Relaxed structures from a DFT study of these cases:
- the reaction Al(tfac)2* + F* + Htfac(g) → Al(tfac)3* + HF(g) (tfac = trifluoroacetylacetonate) at a top Al atom (originally bonded to 5 F) on α-AlF3(01-12) at its fivefold site
- the reaction Al(tfac)3* → Al vacancy + Al(tfac)3(g) (tfac = trifluoroacetylacetonate) at a top Al atom (originally bonded to 5 F) on α-AlF3(01-12) at its fivefold site
- the reaction Al* + 3 F* → Al vacancy + AlF3(g) at a top Al atom (originally bonded to 5 F) on α-AlF3(01-12) at its fivefold site
- the reaction Al* + 3 F* + 3 Htfac(g) → Al vacancy + Al(tfac)3(g) + 3 HF(g) (tfac = trifluoroacetylacetonate) at a top Al atom (originally bonded to 5 F) on α-AlF3(01-12) at its fivefold site
- the vacancy left by removing a top Al atom (originally bonded to 5 F) and 3 F on α-AlF3(01-12) at its fivefold site
- the etch reaction AlF3(s) + 3 Htfac(g) → Al(tfac)3(g) + 3 HF(g) (tfac = trifluoroacetylacetonate) of bulk AlF3 (R-3c)
- a top Al atom (originally bonded to 5 F) carrying 2 tfac (the surface has 2 F fewer; tfac = trifluoroacetylacetonate) on α-AlF3(01-12) at its fivefold site
- a top Al atom (originally bonded to 5 F) carrying 3 tfac (the surface has 3 F fewer; tfac = trifluoroacetylacetonate) on α-AlF3(01-12) at its fivefold site

They can include metastable forms and reference structures, such as a clean host or a free molecule. Learned potentials proposed many of the starting structures, and made any amorphous part.

A slab (Al48C15F150H12O6), relaxed in r2SCAN+rVV10 with the first 56 atoms held:
231
Lattice="13.872 0 0 0.5614 13.8607 0 0 0 30" pbc="T T F"
F 6.68 0.451 6
F 13.616 0.451 6.001
F 3.353 3.916 6
F 10.285 3.914 6.001
F 6.958 7.379 6.001
F 13.898 7.383 6
F 3.633 10.847 6
F 10.57 10.849 6
F 1.965 0.369 7.363
F 8.901 0.369 7.363
F 3.991 1.794 7.396
F 10.927 1.794 7.397
F 5.574 3.834 7.363
F 12.509 3.834 7.362
F 0.663 5.26 7.395
F 7.6 5.259 7.396
F 2.246 7.3 7.363
F 9.181 7.299 7.362
F 4.272 8.725 7.396
F 11.207 8.725 7.395
F 5.854 10.765 7.363
F 12.791 10.765 7.363
F 0.944 12.19 7.396
F 7.88 12.19 7.396
Al 0.153 0.141 7.579
Al 7.089 0.141 7.579
Al 3.762 3.606 7.579
Al 10.697 3.606 7.58
Al 0.434 7.072 7.579
Al 7.37 7.071 7.579
Al 4.042 10.536 7.579
Al 10.978 10.537 7.579
Al 3.605 0.18 7.966
Al 10.541 0.18 7.967
Al 0.277 3.646 7.966
Al 7.214 3.645 7.967
Al 3.886 7.111 7.966
Al 10.822 7.111 7.965
Al 0.559 10.576 7.966
Al 7.494 10.576 7.966
F 6.93 1.913 8.076
F 13.866 1.913 8.076
F 2.002 3.298 8.083
F 8.938 3.297 8.086
F 3.603 5.378 8.076
F 10.539 5.378 8.075
F 5.611 6.763 8.085
F 12.546 6.763 8.082
F 7.211 8.843 8.075
F 14.147 8.843 8.077
F 2.283 10.227 8.084
F 9.219 10.228 8.083
F 3.883 12.308 8.076
F 10.819 12.308 8.077
F 5.891 13.693 8.084
F 12.827 13.693 8.084
F 4.152 3.332 9.419
F 0.822 6.821 9.429
F 7.755 6.801 9.415
F 4.429 10.267 9.424
F 11.363 10.265 9.417
F 8.031 13.722 9.418
F 11.05 3.354 9.461
F 1.071 13.75 9.465
F 3.287 0.6 9.615
F 10.218 0.602 9.609
F 6.876 4.056 9.62
F 13.849 4.064 9.611
F 3.581 7.547 9.613
F 10.502 7.597 9.591
F 7.176 10.994 9.617
F 14.113 10.987 9.618
F 2.142 4.06 10.847
F 9.027 4.052 10.825
F 11.244 5.512 10.776
F 5.452 0.578 10.863
F 12.39 0.591 10.933
F 0.67 2.002 10.938
F 7.591 2.004 10.909
F 4.295 5.484 10.87
F 5.755 7.532 10.866
F 12.698 7.563 10.879
F 0.96 8.948 10.91
F 7.884 8.942 10.897
F 2.416 10.992 10.878
F 9.343 10.968 10.878
F 4.563 12.405 10.884
F 11.472 12.412 10.901
Al 7.202 0.272 11.121
Al 3.885 3.742 11.13
Al 7.504 7.187 11.123
Al 4.162 10.672 11.134
Al 11.103 10.662 11.116
Al 0.268 0.281 11.231
Al 0.572 7.202 11.161
Al 3.733 0.281 11.345
Al 10.666 0.316 11.323
Al 0.403 3.747 11.345
Al 10.796 3.792 11.271
Al 4.041 7.208 11.335
Al 10.978 7.182 11.273
Al 0.7 10.678 11.346
Al 7.627 10.667 11.342
Al 7.373 3.743 11.373
F 3.509 2.042 11.617
F 10.407 2.035 11.637
F 5.606 3.427 11.629
F 12.548 3.422 11.61
F 7.108 5.508 11.636
F 14.053 5.518 11.6
F 2.299 6.885 11.613
F 9.226 6.89 11.578
F 3.791 8.976 11.617
F 10.734 8.956 11.629
F 5.881 10.353 11.629
F 12.809 10.355 11.624
F 7.391 12.426 11.622
F 14.311 12.421 11.625
F 2.562 13.797 11.628
F 9.474 13.804 11.608
F 10.423 4.318 12.839
F 6.861 0.713 12.863
F 3.589 4.222 12.868
F 7.199 7.643 12.87
F 14.173 7.638 12.921
F 3.862 11.142 12.883
F 10.75 11.1 12.863
F 13.863 0.654 13.001
F 0.923 3.511 13.018
F 11.427 6.895 12.995
F 4.139 0.002 13.065
F 11.037 0.026 13.059
F 7.728 3.478 13.136
F 4.466 6.95 13.051
F 1.095 10.408 13.067
F 8.003 10.406 13.093
F 9.398 7.58 14.223
F 12.786 4.418 14.306
F 9.015 0.62 14.357
F 2.129 0.687 14.401
F 4.267 2.154 14.415
F 2.481 7.686 14.365
F 4.598 9.102 14.407
F 12.905 11.053 14.395
F 1.205 12.514 14.41
Al 7.254 0.392 14.494
Al 3.964 3.894 14.518
F 5.727 4.1 14.478
F 1.11 5.653 14.479
Al 7.654 7.298 14.49
Al 4.248 10.824 14.526
Al 11.191 10.803 14.48
F 6.011 11.04 14.519
F 8.163 12.516 14.503
F 7.981 5.582 14.601
Al 0.752 7.362 14.601
F 11.494 9.064 14.571
Al 11.176 7.313 14.669
Al 10.778 0.33 14.809
Al 0.376 0.424 14.775
Al 0.46 3.925 14.765
Al 3.838 0.422 14.88
Al 4.21 7.346 14.867
Al 7.765 10.748 14.909
Al 0.835 10.824 14.876
F 11.157 2.05 14.959
F 0.138 2.182 15.011
Al 7.52 3.81 14.975
F 12.908 7.038 15.049
F 5.646 0.035 15.076
F 2.339 3.579 15.117
F 3.864 5.562 15.1
F 6.014 7.013 15.06
F 7.545 8.937 15.146
F 0.496 9.046 15.069
F 2.637 10.482 15.138
F 9.586 10.451 15.104
F 10.982 12.439 15.088
F 4.105 12.465 15.14
F 13.049 13.848 15.094
F 7.123 1.994 15.168
F 9.213 3.355 15.414
F 10.655 6.962 16.203
O 0.676 0.219 16.533
F 3.672 0.816 16.504
Al 10.549 2.689 16.544
F 3.974 7.76 16.473
F 7.572 11.105 16.543
F 0.467 11.15 16.488
O 10.08 0.682 16.588
F 7.096 4.168 16.57
O 0.219 4.293 16.567
F 1.212 7.183 16.596
O 11.304 4.275 16.83
H 9.419 11.84 17.173
C 9.307 0.051 17.432
O 12.07 1.908 17.424
C 13.902 5.257 17.36
F 2.395 5.514 17.413
H 11.145 12.211 17.501
C 1.262 6.141 17.593
C 11.464 5.139 17.737
C 10.115 12.478 17.728
C 0.708 0.047 17.773
O 9.305 2.869 17.902
H 2.124 12 17.884
H 3.285 13.331 17.926
H 9.373 5.48 17.991
C 12.753 5.659 18.004
C 8.304 0.736 18.102
C 8.383 2.114 18.3
C 2.319 12.99 18.303
C 12.59 1.471 18.495
C 10.302 5.634 18.533
H 7.592 0.171 18.688
C 13.694 0.663 18.696
H 12.829 6.471 18.711
F 1.285 6.8 18.734
F 6.106 2.525 18.794
H 10.435 6.687 18.774
H 9.913 12.298 18.784
C 7.343 2.746 19.241
F 7.534 4.047 19.396
H 2.326 12.936 19.389
H 10.244 5.076 19.47
H 0.034 0.438 19.729
C 11.836 1.85 19.784
F 11.495 3.148 19.775
F 10.687 1.137 19.859
F 7.445 2.164 20.458
F 12.509 1.627 20.915

A slab (Al48C15F150H12O6), relaxed in r2SCAN+rVV10 with the first 56 atoms held:
231
Lattice="13.872 0 0 0.5614 13.8607 0 0 0 30" pbc="T T F"
F 6.68 0.451 6
F 13.616 0.451 6.001
F 3.353 3.916 6
F 10.285 3.914 6.001
F 6.958 7.379 6.001
F 13.898 7.383 6
F 3.633 10.847 6
F 10.57 10.849 6
F 1.965 0.369 7.363
F 8.901 0.369 7.363
F 3.991 1.794 7.396
F 10.927 1.794 7.397
F 5.574 3.834 7.363
F 12.509 3.834 7.362
F 0.663 5.26 7.395
F 7.6 5.259 7.396
F 2.246 7.3 7.363
F 9.181 7.299 7.362
F 4.272 8.725 7.396
F 11.207 8.725 7.395
F 5.854 10.765 7.363
F 12.791 10.765 7.363
F 0.944 12.19 7.396
F 7.88 12.19 7.396
Al 0.153 0.141 7.579
Al 7.089 0.141 7.579
Al 3.762 3.606 7.579
Al 10.697 3.606 7.58
Al 0.434 7.072 7.579
Al 7.37 7.071 7.579
Al 4.042 10.536 7.579
Al 10.978 10.537 7.579
Al 3.605 0.18 7.966
Al 10.541 0.18 7.967
Al 0.277 3.646 7.966
Al 7.214 3.645 7.967
Al 3.886 7.111 7.966
Al 10.822 7.111 7.965
Al 0.559 10.576 7.966
Al 7.494 10.576 7.966
F 6.93 1.913 8.076
F 13.866 1.913 8.076
F 2.002 3.298 8.083
F 8.938 3.297 8.086
F 3.603 5.378 8.076
F 10.539 5.378 8.075
F 5.611 6.763 8.085
F 12.546 6.763 8.082
F 7.211 8.843 8.075
F 14.147 8.843 8.077
F 2.283 10.227 8.084
F 9.219 10.228 8.083
F 3.883 12.308 8.076
F 10.819 12.308 8.077
F 5.891 13.693 8.084
F 12.827 13.693 8.084
F 4.146 3.333 9.423
F 11.051 3.36 9.447
F 0.82 6.818 9.43
F 7.749 6.802 9.415
F 4.428 10.271 9.424
F 11.356 10.288 9.431
F 8.024 13.736 9.432
F 1.078 13.747 9.462
F 3.31 0.6 9.622
F 10.218 0.563 9.612
F 6.864 4.059 9.617
F 13.845 4.068 9.609
F 3.573 7.544 9.613
F 10.489 7.568 9.588
F 7.187 11.002 9.619
F 14.121 10.988 9.618
F 9.016 4.085 10.814
F 11.249 5.502 10.778
F 5.463 0.595 10.911
F 12.395 0.587 10.934
F 0.674 2.003 10.928
F 7.59 2.018 10.919
F 2.134 4.057 10.855
F 4.283 5.485 10.88
F 5.744 7.538 10.863
F 12.692 7.544 10.883
F 0.968 8.94 10.914
F 7.884 8.947 10.888
F 2.417 10.992 10.879
F 9.349 10.979 10.914
F 4.576 12.41 10.898
F 11.468 12.401 11.021
Al 7.212 0.281 11.145
Al 3.879 3.743 11.133
Al 7.495 7.198 11.121
Al 4.163 10.675 11.134
Al 0.278 0.276 11.223
Al 0.564 7.199 11.159
Al 11.105 10.633 11.154
Al 10.665 0.328 11.326
Al 0.394 3.743 11.338
Al 10.786 3.794 11.252
Al 4.032 7.213 11.337
Al 10.966 7.164 11.274
Al 0.702 10.672 11.349
Al 7.629 10.675 11.347
Al 3.743 0.283 11.361
Al 7.365 3.76 11.365
F 3.504 2.043 11.629
F 10.374 2.058 11.561
F 5.599 3.434 11.634
F 12.541 3.413 11.604
F 7.084 5.522 11.632
F 14.048 5.513 11.603
F 2.289 6.885 11.621
F 9.21 6.874 11.587
F 10.72 8.911 11.576
F 3.785 8.979 11.62
F 12.826 10.324 11.608
F 5.878 10.355 11.623
F 7.387 12.437 11.63
F 14.318 12.418 11.629
F 2.575 13.79 11.623
F 9.476 13.816 11.627
F 10.425 4.302 12.831
F 6.929 0.741 12.909
F 3.569 4.215 12.876
F 14.15 7.631 12.926
F 7.176 7.675 12.862
F 10.791 10.851 12.917
F 3.844 11.149 12.881
F 0.052 0.663 12.985
F 0.886 3.525 13.026
F 11.394 6.9 13.016
F 4.148 0.02 13.098
F 11.006 0.215 13.059
F 7.724 3.51 13.129
F 4.445 6.954 13.058
F 1.082 10.401 13.078
F 7.983 10.4 13.09
F 9.368 7.633 14.254
F 12.716 4.359 14.371
F 2.448 7.66 14.381
F 4.579 9.101 14.416
F 1.258 12.503 14.425
F 8.132 12.539 14.439
F 2.148 0.697 14.451
F 4.258 2.167 14.477
Al 3.942 3.904 14.525
F 5.708 4.124 14.479
F 1.052 5.639 14.506
F 7.945 5.635 14.541
Al 7.619 7.352 14.486
Al 4.236 10.828 14.522
F 12.903 11.03 14.452
F 5.987 11.055 14.465
Al 7.276 0.418 14.554
Al 0.714 7.357 14.601
Al 11.178 10.744 14.602
F 9.024 0.651 14.68
Al 11.133 7.281 14.699
F 11.48 9.015 14.739
F 10.843 12.436 14.691
Al 10.827 0.249 14.832
Al 0.401 0.412 14.763
Al 0.425 3.913 14.769
Al 3.855 0.42 14.92
Al 7.517 3.879 14.947
Al 4.186 7.352 14.873
Al 0.829 10.818 14.89
Al 7.736 10.788 14.898
F 13.104 13.8 14.949
F 11.072 1.984 15.048
F 0.13 2.173 15.003
F 5.667 0.08 15.139
F 2.307 3.591 15.131
F 3.84 5.565 15.109
F 5.986 7.026 15.068
F 12.88 7.006 15.07
F 0.484 9.03 15.096
F 9.512 10.438 15.119
F 2.636 10.467 15.137
F 7.132 2.067 15.171
F 7.478 8.972 15.16
F 4.111 12.466 15.161
F 9.262 3.555 15.37
F 10.593 6.819 16.197
Al 10.531 2.841 16.486
F 3.939 7.749 16.484
F 0.528 11.15 16.513
F 7.487 11.193 16.512
O 0.58 0.271 16.556
F 3.682 0.794 16.554
F 7.119 4.257 16.552
O 13.969 4.28 16.588
F 1.165 7.15 16.64
F 11.442 11.022 16.717
O 11.239 13.751 16.659
O 11.088 4.377 17.076
F 2.349 5.44 17.35
C 10.336 13.128 17.286
O 9.219 2.05 17.415
O 11.993 2.008 17.356
C 13.853 5.225 17.409
C 1.24 6.093 17.593
C 10.758 11.715 17.74
C 9.128 13.649 17.701
C 0.575 0.108 17.797
C 8.363 1.193 17.788
H 6.817 2.623 17.932
C 11.426 5.192 17.978
H 1.999 12.07 17.962
H 3.152 13.406 17.999
F 9.771 10.935 18.122
H 8.386 12.992 18.131
C 12.754 5.625 18.151
C 12.419 1.518 18.443
C 7.132 1.709 18.44
C 2.18 13.07 18.367
H 6.337 0.967 18.457
H 9.4 5.307 18.631
C 13.513 0.71 18.688
H 10.308 6.83 18.713
F 11.65 11.816 18.715
F 1.331 6.71 18.757
C 10.365 5.751 18.867
H 12.912 6.406 18.881
H 7.384 1.981 19.472
H 2.167 13.038 19.454
F 10.88 2.952 19.584
H 13.663 0.456 19.726
C 11.551 1.79 19.691
F 10.621 0.818 19.828
H 10.619 5.577 19.914
F 12.243 1.84 20.833

A slab (Al48C15F150H12O6), relaxed in r2SCAN+rVV10 with the first 56 atoms held:
231
Lattice="13.872 0 0 0.5614 13.8607 0 0 0 30" pbc="T T F"
F 6.68 0.451 6
F 13.616 0.451 6.001
F 3.353 3.916 6
F 10.285 3.914 6.001
F 6.958 7.379 6.001
F 13.898 7.383 6
F 3.633 10.847 6
F 10.57 10.849 6
F 1.965 0.369 7.363
F 8.901 0.369 7.363
F 3.991 1.794 7.396
F 10.927 1.794 7.397
F 5.574 3.834 7.363
F 12.509 3.834 7.362
F 0.663 5.26 7.395
F 7.6 5.259 7.396
F 2.246 7.3 7.363
F 9.181 7.299 7.362
F 4.272 8.725 7.396
F 11.207 8.725 7.395
F 5.854 10.765 7.363
F 12.791 10.765 7.363
F 0.944 12.19 7.396
F 7.88 12.19 7.396
Al 0.153 0.141 7.579
Al 7.089 0.141 7.579
Al 3.762 3.606 7.579
Al 10.697 3.606 7.58
Al 0.434 7.072 7.579
Al 7.37 7.071 7.579
Al 4.042 10.536 7.579
Al 10.978 10.537 7.579
Al 3.605 0.18 7.966
Al 10.541 0.18 7.967
Al 0.277 3.646 7.966
Al 7.214 3.645 7.967
Al 3.886 7.111 7.966
Al 10.822 7.111 7.965
Al 0.559 10.576 7.966
Al 7.494 10.576 7.966
F 6.93 1.913 8.076
F 13.866 1.913 8.076
F 2.002 3.298 8.083
F 8.938 3.297 8.086
F 3.603 5.378 8.076
F 10.539 5.378 8.075
F 5.611 6.763 8.085
F 12.546 6.763 8.082
F 7.211 8.843 8.075
F 14.147 8.843 8.077
F 2.283 10.227 8.084
F 9.219 10.228 8.083
F 3.883 12.308 8.076
F 10.819 12.308 8.077
F 5.891 13.693 8.084
F 12.827 13.693 8.084
F 4.113 3.329 9.424
F 11.053 3.347 9.437
F 0.825 6.808 9.418
F 7.727 6.823 9.447
F 4.419 10.27 9.433
F 11.382 10.273 9.407
F 1.099 13.737 9.434
F 8.028 13.717 9.427
F 3.307 0.589 9.627
F 10.232 0.594 9.618
F 6.86 4.054 9.604
F 13.873 4.076 9.614
F 3.588 7.542 9.62
F 10.508 7.589 9.593
F 7.168 10.985 9.616
F 14.132 11 9.622
F 9.034 4.061 10.801
F 11.261 5.514 10.752
F 9.351 10.981 10.837
F 5.468 0.577 10.921
F 12.41 0.597 10.904
F 0.69 2.011 10.929
F 7.595 1.984 10.863
F 4.264 5.476 10.868
F 5.741 7.526 10.941
F 12.696 7.567 10.859
F 7.887 8.937 10.919
F 0.961 8.951 10.898
F 2.421 10.994 10.909
F 4.562 12.401 10.91
F 11.513 12.428 10.887
F 2.11 4.041 10.955
Al 0.283 0.278 11.149
Al 7.23 0.261 11.147
Al 3.885 3.733 11.135
Al 0.557 7.205 11.126
Al 11.103 10.675 11.102
Al 10.787 3.794 11.221
Al 7.503 7.185 11.203
Al 4.174 10.659 11.15
Al 7.368 3.73 11.324
Al 10.974 7.179 11.294
Al 7.642 10.661 11.339
Al 3.755 0.272 11.367
Al 10.686 0.316 11.355
Al 0.368 3.748 11.36
Al 4.029 7.2 11.354
Al 0.704 10.675 11.356
F 12.531 3.386 11.546
F 3.503 2.029 11.636
F 10.406 2.039 11.618
F 5.599 3.401 11.593
F 7.087 5.482 11.603
F 14.031 5.52 11.618
F 2.27 6.886 11.607
F 9.237 6.864 11.579
F 3.776 8.969 11.633
F 10.73 8.97 11.599
F 5.887 10.349 11.633
F 12.82 10.367 11.623
F 7.399 12.422 11.612
F 14.335 12.436 11.636
F 2.561 13.809 11.635
F 9.507 13.792 11.634
F 10.543 4.315 12.812
F 10.767 11.191 12.813
F 6.95 0.682 12.913
F 13.854 0.723 12.911
F 3.601 4.214 12.86
F 7.246 7.632 12.941
F 14.144 7.662 12.886
F 3.879 11.121 12.906
F 7.765 3.355 13.015
F 11.455 6.886 13.01
F 11.1 0.088 13.116
F 0.581 3.508 13.142
F 4.359 6.916 13.09
F 1.091 10.391 13.091
F 8.05 10.443 13.068
F 4.699 13.851 13.105
F 7.853 5.53 14.144
F 11.632 9.135 14.098
F 9.458 7.552 14.173
F 5.746 4.046 14.368
Al 11.241 10.811 14.411
F 12.976 11.075 14.441
F 1.268 12.515 14.442
Al 0.4 0.387 14.542
F 2.136 0.619 14.479
F 4.285 2.106 14.46
Al 4.01 3.849 14.488
F 0.831 5.58 14.533
Al 0.639 7.327 14.53
F 2.384 7.492 14.52
F 4.534 9.045 14.464
Al 4.286 10.783 14.545
F 6.034 10.999 14.514
F 8.183 12.512 14.516
Al 7.345 0.406 14.57
F 9.101 0.594 14.555
Al 7.703 7.225 14.65
Al 11.147 7.532 14.675
Al 7.621 3.875 14.788
Al 10.866 0.323 14.948
Al 3.908 0.376 14.937
F 2.33 3.508 14.94
Al 4.202 7.268 14.922
Al 7.823 10.725 14.892
Al 0.862 10.777 14.92
F 11.181 2.051 14.952
F 9.414 3.712 15.042
Al 0.426 3.838 14.954
F 12.521 4.097 15.019
F 9.664 10.399 15.048
F 11.055 12.411 15.036
F 7.259 2.065 15.117
F 5.964 6.977 15.054
F 12.84 7.016 15.058
F 0.509 8.972 15.144
F 7.527 8.97 15.065
F 2.651 10.466 15.129
F 12.66 0.011 15.153
F 5.711 0.088 15.15
F 0.246 2.018 15.199
F 3.865 5.462 15.171
F 4.162 12.433 15.168
Al 10.907 3.457 16.098
O 8.402 6.743 16.246
F 10.901 8.024 16.249
F 7.227 4.26 16.377
F 3.614 0.787 16.538
F 3.949 7.649 16.537
F 7.638 11.063 16.533
F 0.561 11.173 16.514
O 10.584 0.32 16.723
O 0.699 4.196 16.69
O 10.764 5.166 16.75
O 9.589 2.812 17.314
O 12.208 2.795 17.258
C 10.176 13.733 17.429
C 8.403 6.959 17.483
H 9.45 11.733 17.468
H 3.195 2.993 17.634
C 1.173 3.553 17.684
H 2.935 4.76 17.687
H 6.342 7.441 17.68
H 11.219 11.901 17.725
C 8.557 0.704 17.799
C 8.713 2.099 17.84
H 7.439 8.81 17.79
C 10.526 5.714 17.892
C 10.242 12.33 17.933
C 2.592 3.801 18.071
C 7.304 7.763 18.085
C 12.941 2.359 18.182
C 9.472 6.494 18.287
H 7.765 0.282 18.403
C 0.409 2.636 18.412
F 12.816 5.472 18.434
F 6.469 2.575 18.496
F 12.562 0.097 18.78
C 7.747 2.79 18.836
F 7.961 4.091 18.95
C 11.592 5.465 18.973
H 10.055 12.307 19.008
H 2.736 3.747 19.149
C 12.328 1.357 19.192
H 7.296 7.701 19.171
F 11.011 1.51 19.332
H 0.879 2.155 19.256
H 9.472 6.815 19.317
F 11.406 4.262 19.562
F 11.577 6.38 19.949
F 7.926 2.247 20.064
F 12.875 1.485 20.41

A slab (Al48C15F150H12O6), relaxed in r2SCAN+rVV10 with the first 56 atoms held:
231
Lattice="13.872 0 0 0.5614 13.8607 0 0 0 30" pbc="T T F"
F 6.68 0.451 6
F 13.616 0.451 6.001
F 3.353 3.916 6
F 10.285 3.914 6.001
F 6.958 7.379 6.001
F 13.898 7.383 6
F 3.633 10.847 6
F 10.57 10.849 6
F 1.965 0.369 7.363
F 8.901 0.369 7.363
F 3.991 1.794 7.396
F 10.927 1.794 7.397
F 5.574 3.834 7.363
F 12.509 3.834 7.362
F 0.663 5.26 7.395
F 7.6 5.259 7.396
F 2.246 7.3 7.363
F 9.181 7.299 7.362
F 4.272 8.725 7.396
F 11.207 8.725 7.395
F 5.854 10.765 7.363
F 12.791 10.765 7.363
F 0.944 12.19 7.396
F 7.88 12.19 7.396
Al 0.153 0.141 7.579
Al 7.089 0.141 7.579
Al 3.762 3.606 7.579
Al 10.697 3.606 7.58
Al 0.434 7.072 7.579
Al 7.37 7.071 7.579
Al 4.042 10.536 7.579
Al 10.978 10.537 7.579
Al 3.605 0.18 7.966
Al 10.541 0.18 7.967
Al 0.277 3.646 7.966
Al 7.214 3.645 7.967
Al 3.886 7.111 7.966
Al 10.822 7.111 7.965
Al 0.559 10.576 7.966
Al 7.494 10.576 7.966
F 6.93 1.913 8.076
F 13.866 1.913 8.076
F 2.002 3.298 8.083
F 8.938 3.297 8.086
F 3.603 5.378 8.076
F 10.539 5.378 8.075
F 5.611 6.763 8.085
F 12.546 6.763 8.082
F 7.211 8.843 8.075
F 14.147 8.843 8.077
F 2.283 10.227 8.084
F 9.219 10.228 8.083
F 3.883 12.308 8.076
F 10.819 12.308 8.077
F 5.891 13.693 8.084
F 12.827 13.693 8.084
F 4.112 3.333 9.43
F 11.048 3.349 9.44
F 0.826 6.807 9.414
F 4.419 10.27 9.43
F 11.381 10.273 9.407
F 1.099 13.732 9.431
F 8.032 13.715 9.422
F 7.723 6.822 9.458
F 3.304 0.589 9.626
F 10.229 0.596 9.617
F 6.874 4.057 9.608
F 13.878 4.087 9.608
F 3.593 7.537 9.622
F 10.502 7.582 9.594
F 7.167 10.985 9.615
F 14.126 11.005 9.62
F 9.039 4.06 10.827
F 11.256 5.511 10.765
F 12.69 7.565 10.85
F 9.348 10.982 10.834
F 5.468 0.576 10.909
F 12.408 0.595 10.902
F 0.691 2.01 10.907
F 7.607 1.985 10.862
F 4.265 5.474 10.878
F 7.882 8.933 10.929
F 0.957 8.953 10.887
F 2.417 10.995 10.899
F 4.559 12.403 10.908
F 11.511 12.429 10.878
F 2.119 4.046 10.973
F 5.745 7.525 10.959
Al 0.284 0.28 11.143
Al 7.23 0.262 11.136
Al 3.893 3.731 11.15
Al 0.552 7.208 11.12
Al 4.17 10.66 11.146
Al 11.1 10.677 11.101
Al 10.791 3.79 11.23
Al 7.503 7.182 11.222
Al 0.372 3.749 11.342
Al 7.37 3.728 11.335
Al 10.972 7.181 11.298
Al 7.639 10.66 11.335
Al 3.755 0.272 11.366
Al 10.686 0.311 11.352
Al 4.028 7.199 11.36
Al 0.702 10.677 11.351
F 12.534 3.381 11.532
F 3.504 2.027 11.638
F 10.41 2.033 11.626
F 5.608 3.389 11.589
F 7.091 5.478 11.623
F 14.029 5.522 11.612
F 2.264 6.891 11.607
F 9.239 6.866 11.593
F 3.772 8.969 11.627
F 10.725 8.973 11.593
F 5.884 10.351 11.629
F 12.817 10.37 11.621
F 7.399 12.424 11.609
F 14.334 12.438 11.635
F 2.56 13.811 11.635
F 9.505 13.791 11.634
F 10.562 4.295 12.831
F 10.769 11.209 12.813
F 6.942 0.703 12.893
F 13.848 0.731 12.905
F 3.658 4.193 12.886
F 14.117 7.68 12.871
F 3.867 11.121 12.896
F 7.735 3.368 13.041
F 11.445 6.887 13.017
F 7.265 7.609 12.974
F 4.142 0 13.104
F 11.096 0.071 13.117
F 0.584 3.487 13.105
F 4.366 6.912 13.087
F 1.089 10.39 13.085
F 8.053 10.425 13.055
F 11.623 9.134 14.048
F 7.841 5.521 14.245
F 9.459 7.502 14.251
F 4.54 9.043 14.433
Al 11.241 10.805 14.407
F 12.976 11.066 14.44
F 1.264 12.518 14.431
F 8.19 12.511 14.433
Al 0.406 0.392 14.531
Al 7.335 0.391 14.537
F 2.138 0.619 14.472
F 4.28 2.1 14.519
Al 4.002 3.846 14.545
F 5.744 4.042 14.48
F 0.838 5.59 14.468
Al 0.643 7.338 14.505
F 2.375 7.518 14.455
Al 4.285 10.771 14.531
F 6.033 10.997 14.481
F 9.099 0.581 14.579
Al 7.684 7.229 14.708
Al 11.16 7.539 14.686
Al 7.606 3.846 14.836
Al 10.87 0.317 14.941
Al 3.907 0.358 14.947
F 11.212 2.046 14.906
F 2.295 3.498 14.865
Al 0.456 3.846 14.896
F 12.556 4.107 14.909
Al 4.183 7.278 14.919
Al 7.818 10.734 14.869
Al 0.864 10.777 14.914
F 9.404 3.639 15.029
F 9.661 10.406 15.035
F 5.714 0.06 15.139
F 7.249 2.03 15.13
F 5.943 6.983 15.076
F 12.852 7.012 15.065
F 0.503 8.976 15.144
F 7.534 8.984 15.075
F 2.647 10.458 15.119
F 4.157 12.416 15.147
F 11.073 12.405 15.066
F 12.67 0.017 15.164
F 0.255 2.029 15.192
F 3.822 5.482 15.158
Al 10.964 3.513 15.975
F 10.966 8.156 16.231
O 8.326 6.806 16.355
F 7.309 4.173 16.46
O 10.79 5.278 16.504
F 3.86 7.698 16.504
F 0.557 11.193 16.506
F 7.641 11.159 16.486
F 3.595 0.697 16.556
O 0.766 4.292 16.636
O 10.594 0.383 16.723
O 12.343 2.938 17.114
F 3.511 3.576 17.234
H 9.409 11.883 17.325
O 9.78 2.957 17.384
C 8.631 7.037 17.544
C 10.208 13.852 17.497
C 1.161 3.626 17.652
C 10.778 5.782 17.699
F 6.561 8.193 17.704
H 11.134 11.953 17.774
C 10.161 12.421 17.916
C 8.717 0.898 17.999
C 8.909 2.286 17.979
H 12.839 5.329 18.028
C 12.941 2.416 18.088
C 2.577 4.005 18.124
F 2.688 5.328 18.213
C 9.764 6.586 18.207
C 0.436 2.699 18.358
C 7.689 7.947 18.357
H 7.938 0.522 18.648
H 12.281 0.478 18.594
C 11.933 5.495 18.607
F 8.298 9.119 18.617
F 6.747 2.735 18.89
C 12.237 1.484 19.022
C 8.04 3.032 19.021
F 8.2 4.343 18.997
H 9.845 12.327 18.955
H 11.188 1.749 19.127
H 0.9 2.224 19.209
H 11.724 4.591 19.188
H 9.881 6.918 19.229
F 2.889 3.467 19.303
H 12.08 6.31 19.313
F 7.382 7.384 19.539
H 12.725 1.458 19.994
F 8.427 2.609 20.258
